{"formula": "Zr8Co3Zn", "sg": "C222", "xc": "r2SCAN", "states at the Fermi level per eV per atom of its element (Zr 4d)": 1.12, "states at the Fermi level per eV per atom of its element (Co 3d)": 0.69, "states at the Fermi level per eV per atom of its element (Zn 3d)": 0.020}
{"formula": "Co2SnY6", "sg": "Immm", "xc": "r2SCAN", "states at the Fermi level [per eV per atom]": 0.54}
{"formula": "Sr2Si (distrontium silicide)", "sg": "P63/mmc", "xc": "r2SCAN", "resistivity times mean free path along worst axis [×10⁻¹⁶ Ω m²]": 380}
{"formula": "Zr2GeSiS2", "sg": "P-4m2", "xc": "r2SCAN", "volume [Å³ per atom]": 17.4}